Calculated properties

crystal & space group & theory & shear modulus [GPa] & Young's modulus [GPa] \\
\hline
anti-ThCr2Si2-type Gd$_{2}$BiO$_{2}$ & - & DFT (r2SCAN) & 36 & 92 \\
Rh2 Si2 Sr1 & I4/mmm & DFT (r2SCAN) & 71 & 170 \\
Hf1 Mg2 N2 & P$\bar{3}$m1 & r2SCAN+rVV10 & 71 & 180 \\
Au3Cr7O12 & P63/mcm & r2SCAN+U & 72 & 190 \\
AgCdVO4 & Pnma & DFT (r2SCAN) & 32 & 86 \\
Co4 Ge2 Mn1 V1 & Amm2 & DFT (r2SCAN) & 100 & 257 \\
ordered In$_{0.8}$Ga$_{0.2}$N & Cmc2$_{1}$ & r2SCAN+rVV10 & 64 & 168 \\
double perovskite Ca$_{3}$WO$_{6}$ & - & r2SCAN+U & 70 & 178 \\
Li1 O6 V1 W1 Y1 & R3 & r2SCAN+U & 69 & 174 \\
Al1 Ti2 W3 & R$\bar{3}$m & DFT (r2SCAN) & 76 & 202 \\
Li2Y2MgZr3N7 & R3m & DFT (r2SCAN) & 130 & 313 \\
Ge1 Pa1 Tc1 & Pnma & DFT (PBEsol) & 53 & 144 \\
Be31 O32 Zn1 & P3m1 & DFT (r2SCAN) & 158 & 383 \\
AcZrNbO6 & P-31c & DFT (r2SCAN) & 53 & 140 \\
Cs2Na3InO4 & P21/c & DFT (r2SCAN) & 18 & 48 \\
Hf3 N6 Y2 & C2/m & DFT (r2SCAN) & 129 & 315 \\
ZnNiSe2 & Pmm2 & DFT (r2SCAN) & 19 & 52 \\
Cu1 Hg1 & Pm$\bar{3}$m & r2SCAN+rVV10 & 24 & 68 \\
RaAu2SnS4 & I222 & DFT (r2SCAN) & 10.8 & 29.1 \\
Co1 Ga4 N5 & P3m1 & DFT (r2SCAN) & 99 & 253 \\
Bi1 Cs1 Mg2 Se1 & Cmcm & r2SCAN+rVV10 & 9 & 23 \\
H1 Tc7 & R$\bar{3}$ & DFT (r2SCAN) & 156 & 401 \\
O4 Si1 Sr2 & Pnma & DFT (r2SCAN) & 39 & 102 \\
GdTiNbO6 & Pna21 & DFT (r2SCAN) & 92 & 237 \\